Computed values

We ran r2SCAN+rVV10 on RuCdIn2 (No. 136) and found that its elongation ratio of the Wulff shape is 1, its flatness of the equilibrium crystal habit is 1.004, its area fraction of the dominant facet family in the Wulff shape is 44 %, its surface energy weighted by Wulff facet area fractions is 1.24 J/m2, its formation energy of a 5 nm nanoparticle is 0.112 eV/atom and its sphericity (Wulff construction) is 0.96.
We ran r2SCAN+rVV10 on KMgSb (No. 129) and found that its elongation ratio of the Wulff shape is 1, its flatness of the equilibrium crystal habit is 2.405, its area fraction of the dominant facet family in the Wulff shape is 45 %, its surface energy weighted by Wulff facet area fractions is 0.39 J/m2, its formation energy of a 5 nm nanoparticle is -0.630 eV/atom and its sphericity (Wulff construction) is 0.81.